## amorphous InGaZnO4, Zn atom (bonded to 4 O; 2.86 Å from the defect) at interstitial H (charge -1; as a hydroxyl; nearest metals In at 2.5 Å, In at 2.5 Å, In at 2.6 Å, Zn at 2.9 Å and Ga at 3.1 Å)
HSE06 on r²SCAN geometries results
remark: such values missed their lab check; a learned potential made the glass; metals trap two of the electrons, and in HSE06 such forms are almost never as stable as charge +1; includes a lasting rearrangement of the glass
quadrupole coupling C_Q of ⁶⁷Zn: 26.1 MHz

## alpha-quartz silica, Zr on the Si site (Zr_Si), charge -1, spin 1/2, about C2 symmetry, nucleus: O with 1 Si at 1.58 Å and 1 Zr at 2.02 Å, 2.02 Å from the atom with the most spin, mean of 2 alike
PBEsol on HSE06 geometries results
remark: a lower, rearranged state exists
isotropic ¹⁷O hyperfine coupling a: -5.61 MHz
axial ¹⁷O hyperfine coupling b (A∥ = a + 2b): -3.57 MHz
quadrupole coupling eQVzz/h of ¹⁷O: -2.26 MHz
net spin on the atom (in its Voronoi cell): 0.046 electrons